crystal  space group  case  theory  remark  result  measured
HgF2  P3m1  -  rVV10  -  ΔEf -1.47 eV/atom  HgF2 (fluorite (C1), Fm-3m): formation enthalpy = -422.6 kJ/mol, or -1.46 eV/atom (298.15 K)
Ir2Si  Fm-3m  -  DFT-LDA  -  ΔEf -0.44 eV/atom  -
CaAlF6  Fm-3m  -0.75% strain applied along the [111] axis  DFT (PBEsol)  -  lowest ω_opt(Γ) (< 0 if imaginary) 45.22 cm⁻¹  -
Ir2CuAl  P4mm  -  DFT (PBEsol)  -  average volume per atom 13.1 A^3/atom  -
Sc2PO  R-3m  -  MACE-MPA-0 (machine-learned potential)  -  compression modulus 100 GPa  -
Mg2AsN3  Cmc2_1  -  HSE06+BSE  -  589 nm refractive index with excitonic contributions included 2.226  -
Ti6PdSn  Pm-3  -  mBEEF  -  calculated band gap Eg 0.00 eV  -
Ga5SbAs4  I-4  -  DFT (PBEsol)  without LO-TO splitting  maximum zone-center phonon frequency (no LO-TO splitting) 258 cm⁻¹  -
thortveitite-type Sc2Si2O7  -  +1.5% (100) biaxial strain  r2SCAN+D3(BJ)-ATM  -  lowest ω_opt(Γ) (< 0 if imaginary) 140.2 cm⁻¹; ⟨ε∞⟩ 3.330; n∞ (orientational average) 1.825  unstrained Sc2Si2O7 (thortveitite, C2/m): refractive index = 1.809 (single crystal, at 589 nm, greatest principal value)
GaAl3B2P6  P3m1  -  r2SCAN meta-GGA  -  electron effective mass m* 0.28 mₑ  -
ZnGa2SSe3  P1  -  mBJ  -  electron effective mass m* 0.25 mₑ  -
CoCuPd8  Cmmm  at 9 GPa  DFT (PBEsol)  -  density of states within about 0.2 eV of the Fermi energy 1.493 states/eV per atom; spin polarization around the Fermi energy -36.50 %; largest on-site spin moment 2.085 μB  -
Mo4ZrN4  I4/m  -  r2SCAN meta-GGA  without LO-TO splitting  maximum zone-center phonon frequency (no LO-TO splitting) 593 cm⁻¹  -
Sn5Si2C  P3m1  at 2 GPa  HSE06 hybrid DFT  -  calculated band gap Eg 0.00 eV  -
Ba2Zn3  R-3m  same cell size and shape as Ba2Au3  r2SCAN+SOC  -  density of states within about 0.2 eV of the Fermi energy 1.046 states/eV per atom  -
MnAlSn  Pnma  -  PET-OMat-S (machine-learned potential)  -  lowest ω_opt(Γ) (< 0 if imaginary) 85.76 cm⁻¹  -
NaAlSe2  R-3m  -  MACE-MPA-0 (machine-learned potential)  -  lowest ω_opt(Γ) (< 0 if imaginary) 104.2 cm⁻¹  -
MgBi2Te4  R-3m  shear strain of +2.4% between the [0001] and [1-100] directions  SevenNet-l3i5+D3(BJ) (machine-learned potential)  -  E_strain 1.491 meV atom⁻¹; shear stress 0.643 GPa  -
ScAu2Ga  Fm-3m  -  r2SCAN meta-GGA  -  crystallographic density Dx 11.93 g/cm3; ⟨dNN⟩ 2.843 Å; length of lattice vector a 6.566 Å; avg. NN distance at the Au site (8 neighbors) 2.843 Å  -
Cd2ScZn  F-43m  -  WC  -  density of states within about 0.2 eV of the Fermi energy 0.377 states/eV per atom; average electron speed at the Fermi level 6.782 10⁵ m/s  -
IrAsTe  P2_13  -  HSE06 hybrid DFT  -  average volume per atom 19.6 A^3/atom  -
Hf2Zr4TiVN4  Imm2  -  MACE-MPA-0 (machine-learned potential)  -  largest normal-mode wavenumber at the simulation cell's Brillouin-zone center 489.0 cm⁻¹  -
Na3YP2O8  C2/m  -  DFT (PBEsol)  -  ΔEf -2.61 eV/atom  -
Cr3WSb8  P422  -1.2% (110) biaxial strain  DFT (PBEsol)  without LO-TO splitting  maximum zone-center phonon frequency (no LO-TO splitting) 241 cm⁻¹  -
BaInPdCd  R3m  -  HSEsol  -  compression modulus 45 GPa  -
TiGeSi2O8  Immm  +1.6% (001) biaxial strain, out-of-plane dimension fixed  DSH  -  calculated band gap Eg 4.90 eV  -
Ga3AlAs4  P-4m2  -  N12  -  average volume per atom 22.5 A^3/atom  -
Sc2AlN3  P2_1/m  -  DFT (PBEsol)  -  ΔEf -1.78 eV/atom  -
CaSc2ZrO6  R3  -  HSE06 hybrid DFT  -  calculated Eg^dir 6.193 eV  -
Ba2Ga3Si3In2  C2  -  r2SCAN meta-GGA  doubtful: it includes the strain energy of another functional's geometry  alloy formation enthalpy from the I4mm parent compounds BaGa3In and BaSi3In 20.01 meV atom⁻¹  -
ReIr3  P6_3/mmc  -  DFT-LDA  doubtful  density of states within about 0.2 eV of the Fermi energy 0.798 states/eV per atom  -
Sn3InN  Pm-3m  -  MACE-MPA-0 (machine-learned potential)  -  vL (polycrystal) 2.422 km/s; aggregate shear-wave velocity VS 0.585 km/s; Debye temperature from elastic constants 68.88 K  -